Ru(0001), with a full layer of H in fcc hollows, N atom (bonded to 2 H and C, and to Ru of the surface; donating an H bond to O) of intact adsorbed (3-aminopropyl)triethoxysilane, coverage 0.63 per nm² by r²SCAN ΔSCF on r²SCAN+rVV10 geometries (remark: its lab check passed, but had no case like this; at best metastable, as a reacted form is lower) → core-level N 1s binding energy (from the Fermi level, calibrated to one measured line) 399.10 eV
bare (0001) β-Si₃N₄, surface N atom (bonded to H and 2 Si; 0.3 Å below the adsorbate-free surface's top heavy atom) beside reacted Pt(MeCp)Me3 (split into C9H15Pt (on N and Si) and H (on N)), coverage 0.67 per nm² by PBEsol ΔSCF on r²SCAN+rVV10 geometries (remark: its lab check passed, but had no case like this; the surface is metastable, as it has a lower form; other products may be lower) → core-level N 1s binding energy (from the vacuum level of the adsorbate-free surface, calibrated to one measured line) 403.64 eV, core-level N 1s binding-energy shift (relative to the substrate's own line) 0.83 eV
a-HfO₂ (6.7 OH/nm²), N atom (bonded to 2 C and Mo; accepting an H bond from O) of intact adsorbed Mo(NMe2)4, coverage 0.84 per nm² by r²SCAN ΔSCF on r²SCAN+rVV10 geometries (remark: its lab check passed, but had no case like this; one small patch, and a learned potential made the glass; a lower magnetic state wasn't used; at best metastable, as a reacted form is lower) → core-level N 1s binding energy (from the vacuum level of the adsorbate-free surface, calibrated to one measured line) 402.19 eV
α-cristobalite SiO₂(101) slab with single (Q3) silanols at a coverage of 4.9 nm⁻², N atom (in C10H24N3O3W; bonded to 2 C and W) of the adsorbed product of the step O-W(NtBu)2(NMe2)* + O3 → O-W(NtBu)2(NMeCH2-OOOH)* (earlier: W(NtBu)2(NMe2)2 binds at O-H and loses NMe2 as HNMe2), coverage 0.61 per nm² by HSE06 ΔSCF on r²SCAN+rVV10 geometries (remark: its lab check passed, but had no case like this; the product may have lower forms) → core-level N 1s binding energy (from the vacuum level of the adsorbate-free surface, calibrated to one measured line) 404.27 eV
clean anatase TiO₂(101) surface, N atom (bonded to 2 N, and to Ti of the surface) of intact adsorbed benzotriazole, coverage 0.86 per nm² by PBEsol ΔSCF on r²SCAN+rVV10 geometries (remark: its lab check passed, but had no case like this) → core-level N 1s binding energy (from the vacuum level of the adsorbate-free surface, calibrated to one measured line) 406.21 eV
bare W(110), N atom (bonded to 2 C and Si) of intact adsorbed SiH3(NiPr2), coverage 0.88 per nm² by r²SCAN ΔSCF on r²SCAN+rVV10 geometries (remark: its lab check passed, but had no case like this; partly dissociated, with a bond stretched by over 18%; at best metastable, as a reacted form is lower) → core-level N 1s binding energy (from the Fermi level, calibrated to one measured line) 397.99 eV
bare monoclinic ZrO2(-111), N atom (bonded to 2 C and Zr; one of 2 alike) of intact adsorbed Zr(NEtMe)4, coverage 0.75 per nm² by HSE06 ΔSCF on r²SCAN+rVV10 geometries (remark: its lab check passed, but had no case like this) → core-level N 1s binding energy (from the vacuum level of the adsorbate-free surface, calibrated to one measured line) 402.18 eV
bare Pd(111), N atom (in F2N; bonded to 2 F, and to Pd of the surface) of reacted NF3 (split into F2N (on Pd) and F (on Pd)), coverage 0.95 per nm² by RPBE ΔSCF on r²SCAN+rVV10 geometries (remark: its lab check passed, but had no case like this; other products may be lower) → core-level N 1s binding energy (from the Fermi level, calibrated to one measured line) 400.65 eV